[PBEsol] Fe diffusion along the Σ5 (210)[001] symmetric tilt grain boundary in fcc Cu (remark: the same calculation in r2SCAN missed its lab check): migration activation energy E_m of interstitial(cy) Fe parallel to [001] = 0.74 eV